Computed values

A C atom (in C6H10; bonded to 2 C, and to Si of the surface) of reacted 3-hexyne (inserted into a surface Si-N bond) on amorphous Si<sub>3</sub>N<sub>4</sub> bearing 4.3 NH<sub>2</sub> groups and 4.3 NH groups per square nanometer (0.86 nm⁻² coverage) was studied in r2SCAN ΔSCF on r2SCAN+rVV10 geometries (remark: not checked against measurements; one small patch, and a learned potential made the glass; the surface is metastable, as it has a lower form; other products may be lower), where its core-level C 1s binding-energy shift (relative to C bonded to 2 C in gaseous hexyne) equals -2.85 eV, its initial-state part of the C 1s shift (relative to C bonded to 2 C in gaseous hexyne) equals -0.98 eV and its final-state (screening) part of the C 1s shift (relative to C bonded to 2 C in gaseous hexyne) equals -1.87 eV. an N dangling bond (backed by two Si) with Se in place of the N near the interface of SiO2 on Si3N4 (6.0 Å into the amorphous Si3N4 from interface 2) was studied in DFT (r2SCAN) (remark: one site in one model; one charge is only metastable; the glass itself may hold the carrier; the same calculation in HSE06 missed its lab check), where its transition level above valence band of amorphous Si3N4 (+2/+1) equals -0.36 eV. Within DFT (PBEsol), the band of the torsion of OH bonded to Hf (mixed with the bend of OH bonded to Hf; the higher in wavenumber of 2 such; one mode per cell) at the reacting site after the step O-H* + HfI4 → O-HfI3* + HI on hydroxylated m-HfO<sub>2</sub>(-111) with 2.3 terminal and 2.3 bridging OH groups per nm² (A<sub>cell</sub> = 1.3 nm²) (remark: such values missed their lab check in r2SCAN+rVV10; the product may have lower forms) is found to have a harmonic wavenumber of 541 cm-1. the gas-phase dissociation GaMe(OH)2 → Ga(OH)2 + CH3 was studied in r2SCAN-D4//ωB97X-D3(BJ) (remark: not checked against measurements), where its bond dissociation energy at 0 K equals 2.96 eV. A Ga atom (bonded to 4 O; 3.78 Å from the defect) at interstitial H (charge -1; as a hydroxyl; nearest metals In at 2.4 Å, Zn at 2.5 Å, Ga at 2.6 Å, Zn at 2.9 Å and In at 3.0 Å) in amorphous InGaZnO<sub>4</sub> (a-InGaZnO<sub>4</sub>) was studied in HSE06 on r2SCAN geometries (remark: such values missed their lab check; a learned potential made the glass; the structure isn't a minimum in HSE06; it may ionize in a larger cell; metals trap two of the electrons, and in HSE06 such forms are almost never as stable as charge +1), where its quadrupole coupling C_Q of ⁷¹Ga equals 7.6 MHz. Within BEEF-vdW on rescaled rev-vdW-DF2 geometries, Ru filling a single Ni vacancy 4.4 Å beneath the δ-Ni<sub>2</sub>Si(100) surface with Ni termination (b < a < c setting) (remark: the same calculation in rev-vdW-DF2 missed its lab check on pure metals; the clean slab may be magnetic) is found to have a substitution energy (Ru taken from solid Ru, Ni returned to ferromagnetic solid Ni) of 0.19 eV. The reaction Ru(tmm)(CO)3 → C7H5O3Ru* + H* (by C-H scission; Ru(tmm)(CO)3 = tricarbonyl(trimethylenemethane)ruthenium) at a full inhibitor layer of methanethiol (bound by MeSH → CH3S* + ½ H2; 6.3 per nm²), less one molecule per cell, on clean Ru(0001) (lateral cell area 1.57 nm², under 10 Pa of gas) was studied in transition-state theory on r2SCAN+rVV10 (remark: not checked against measurements; an unconfirmed saddle; other bonds change too; the inhibitors move aside, over an unknown barrier; with estimated vibrations), where its log10 of the reverse rate constant in s⁻¹ (250 °C) equals 5.3. Within scalar-relativistic Hartree-Fock, the isolated neutral Br–Tc diatomic system (ΔE = E<sub>pair</sub> − ΣE_atom, lowest electronic state identified) (remark: not checked against measurements) is found to have an interaction energy (0.3 Å apart) of 9389.8 eV, an interaction energy (0.35 Å apart) of 6259.0 eV, an interaction energy (0.4 Å apart) of 4384.7 eV, an interaction energy (0.45 Å apart) of 3191.2 eV, an interaction energy (0.5 Å apart) of 2276.2 eV and an interaction energy (0.6 Å apart) of 1224.8 eV. A metal with a share of the trapped electrons at an O vacancy (charge 0) in amorphous In<sub>2</sub>O<sub>3</sub> (a-In<sub>2</sub>O<sub>3</sub>) was studied in HSE06 on r2SCAN geometries (remark: such values missed their lab check, which had only other elements; a learned potential made the glass; most sites may ionize in a larger cell; some sites aren't minima in HSE06; some sites include a lasting rearrangement of the glass), where its size of the quadrupole coupling C_Q of ¹¹⁵In (mean over the 6 sites where it's bonded to 5 O) equals 206 MHz. rutile TiO2 with 2 Al for Ti and 1 O vacancy in 8 formula units (lowest arrangement found, (110) film at -2% biaxial strain, space group Cm, the ideal rutile cell's axes a ≤ b) was studied in DFT (PBEsol) (remark: not checked against measurements; undoped rutile TiO2 comes out much too soft; includes local shifts around the defects), where its mean polar displacement of Ti along a equals 0.064 Å, its mean polar displacement of Ti along b equals 0.064 Å, its mean polar displacement of Ti along c equals 0.036 Å and its ionic polarization from formal charges equals 18.5 μC/cm². Within rev-vdW-DF2, Nb on Mo's site beside a vacancy of Se in free-standing monolayer 2H-MoSe2 (remark: not checked against measurements) is found to have a binding energy (positive if they attract) (between neutral defects) of 0.07 eV. SiHF* → SiH* + F* on the Si-terminated C54-TiSi<sub>2</sub>(111) surface was studied in harmonic transition-state theory on optB88-vdW//rev-vdW-DF2 (remark: the same calculation in rev-vdW-DF2 missed its lab check on barriers; the surface itself rearranges), where its log10 of the forward rate constant in s⁻¹ (200 °C) equals 3.8, its log10 of the forward rate constant in s⁻¹ (300 °C) equals 5.3, its log10 of the forward rate constant in s⁻¹ (400 °C) equals 6.3 and its log10 of the backward rate constant in s⁻¹ (300 °C, per site at unit coverages) equals 8.5. Within HISS, a threefold-coordinated N with a dangling bond (bonded to three Ga) near the Al<sub>2</sub>O<sub>3</sub>/GaN(0001) interface (1.1 Å into the GaN from interface 2, the N face, (000-1), of GaN against Al2O3, total charge +1, reaction: among the atoms of N-H + H on an anion, a step that breaks N-H and O-H and forms N-H, Al-O and O-H) (remark: one path at one site in one model; the reactants have a lower arrangement; not checked against measurements) is found to have a reaction energy (final less initial state) of -0.88 eV. Within r2SCAN-D4/SMD//B3LYP-D4 with 12 explicit outer waters, the reaction [Ni(H<sub>2</sub>O)<sub>6</sub>]²⁺ + HO<sub>2</sub>⁻ ⇌ [Ni(HO<sub>2</sub>)(H<sub>2</sub>O)<sub>5</sub>]⁺ + H<sub>2</sub>O in aqueous solution (ligand, in any protonation state: peroxide) (remark: the same calculation in ωB97M-V/SMD missed its lab check; the method's mean absolute error on like measurements is 1.9 log units) is found to have a log10 of the binding constant at 25 °C of 5.8. A C atom (bonded to 3 F and C) of intact adsorbed CF3COOH on clean Mo(110) (0.89 nm⁻² coverage) was studied in r2SCAN ΔSCF on r2SCAN+rVV10 geometries (remark: its lab check passed, but had no case like this), where its core-level C 1s binding energy (from the Fermi level, calibrated to one measured line) equals 291.64 eV. Within scalar-relativistic MP2, the isolated neutral Cr–Pt diatomic system (lowest-lying state found, central collision (b = 0), energy in the centre-of-mass frame) (remark: not checked against measurements; lacks spin-orbit coupling, which matters here) is found to have a distance of closest approach (at 30 eV) of 1.294 Å and a distance of closest approach (at 100 eV) of 1.068 Å. the gas-phase dissociative electron attachment e⁻ + GeH2(OMe) → GeH2 + OCH3⁻ was studied in PBE0-D3(BJ)//ωB97X-D3(BJ) (remark: not checked against measurements), where its thermochemical threshold energy at 0 K equals 1.20 eV. Mo on Ir's site in amorphous Ir45Ta55 (mean over sites) was studied in RPBE on r2SCAN geometries (remark: not checked against measurements; a learned potential made the glass; only 2 sites gave a value; sites were chosen for an easy hop of the host's atom), where its binding energy to a neighbouring Ir vacancy (positive if they attract) equals -0.17 eV. Within transition-state theory on HSE06-D3(BJ)//r2SCAN+rVV10 with a ωB97M-V cluster correction, the reaction Ge2H6(g) → GeH3* + GeH3* (dissociative adsorption) at the two atoms of one dimer (bare Si and bare Si) on otherwise Br-terminated Si(001)-(2×1) (lateral cell area of 2.36 nm²) (remark: r2SCAN+rVV10 missed its lab check on barriers; a lower path may exist) is found to have a log10 of the rate of crossing the barrier in s⁻¹ (from the gas at 1 Torr, per free site, 400 °C) of 2.4, a log10 of the rate of crossing the barrier in s⁻¹ (from the gas at 1 Torr, per free site, 600 °C) of 2.2, a log10 of the rate of crossing the barrier in s⁻¹ (from the gas at 1 Torr, per free site, 800 °C) of 2.1, a log10 of the rate of crossing the barrier in s⁻¹ (from the gas at 1 Torr, per free site, 1000 °C) of 2.1, a log10 of the rate constant of crossing the barrier in s⁻¹ (from the adsorbed state, 400 °C) of 7.7 and a log10 of the rate constant of crossing the barrier in s⁻¹ (from the adsorbed state, 600 °C) of 8.8. Within hybrid DFT (HSE06), monoclinic (P21/c) HfO2 with La on 12.5% of the cation sites, Ce on 6.25% of the cation sites and compensating vacancies on 3.12% of the O sites (stress-free, one quasi-random Hf26La4Ce2O62 cell) (remark: not checked against measurements) is found to have a shortest edge of the pseudocubic cell of 5.207 Å, a middle edge of the pseudocubic cell of 5.254 Å and a longest edge of the pseudocubic cell of 5.383 Å. An O atom (bonded to 1 In and 3 Zn; 3.98 Å from the defect) at interstitial H (charge -1; as a hydroxyl; nearest metals Zn at 2.4 Å, Zn at 2.5 Å, Ga at 2.8 Å, Ga at 2.9 Å and Zn at 2.9 Å) in amorphous In-Ga-Zn oxide (In:Ga:Zn = 1:3:6) was studied in LAK on r2SCAN geometries (remark: such values missed their lab check; a learned potential made the glass; it may ionize in a larger cell; metals trap two of the electrons, and in HSE06 such forms are almost never as stable as charge +1), where its quadrupole coupling C_Q of ¹⁷O equals -3.30 MHz. Within rev-vdW-DF2, the reaction Mo(Cp)* → Mo(cyclo[CCHCHCHCH])* + H* on Mo/N-terminated β-Mo2N(001) (remark: this method puts whole depositions too far uphill) is found to have a reaction energy (each species adsorbed separately) of -0.02 eV. Within DD-PBE0, chlorine substituting for oxygen in amorphous gallium zinc oxide with Ga:Zn = 5:1 (on a threefold-coordinated O site with Ga neighbors at 1.84, 1.92 and 1.96 Å in the pristine host) (remark: a learned potential made the glass; not checked against measurements; one site in one model) is found to have a reaction energy of filling the O vacancy (negative if favourable) (from ½Cl2, charge 0 when empty and +1 when filled, Fermi level at the conduction band minimum) of -0.94 eV and a reaction energy of filling the O vacancy (negative if favourable) (from ½Cl2, charge +2 when empty and +1 when filled, Fermi level at the conduction band minimum) of -2.29 eV. the gas-phase ion-pair formation e⁻ + BMe(NMe2)2 → BMe(NMe2)⁺ + NMe2⁻ + e⁻ was studied in r2SCAN-D4//ωB97X-D3(BJ) (remark: not checked against measurements), where its thermochemical threshold energy at 0 K equals 9.64 eV.